Simulation summary

amorphous solid Ru₃₆Al₂₄O₄₀ (structure obtained by quenching the liquid) was studied in PBEsol (remark: its elements have begun to separate, so it may depend on the cell's size; a learned potential made the glass), where its closest Al···Al contact equals 2.58 angstrom, its smallest distance between aluminum and ruthenium atoms equals 2.50 angstrom, its smallest distance between aluminum and oxygen atoms equals 1.68 angstrom, its closest Ru···Ru contact equals 2.26 angstrom, its smallest distance between ruthenium and oxygen atoms equals 1.89 angstrom and its closest O···O contact equals 2.35 angstrom.

A random distribution of Al on the Nb sublattice of Nb-Al compound Nb₃Al (space group Pm3̄n, no. 223) (defect-to-lattice-site ratio 6.2:100, corresponding to 8% of the niobium positions) was studied in PBEsol, where its d_min(Al–Al) equals 2.54 angstrom, its closest Al···Nb contact equals 2.60 angstrom and its d_min(Nb–Nb) equals 2.50 angstrom.

Within PBEsol, a random distribution of Ni on the Al sublattice of Ni-Al compound Ni₃Al (space group Pm3̄m, no. 221) (defect concentration 23% on the Al sublattice, 5.8 per 100 sites overall, FM starting configuration) is found to have a d_min(Al–Al) of 3.47 angstrom, a closest Al···Ni contact of 2.46 angstrom and a d_min(Ni–Ni) of 2.43 angstrom.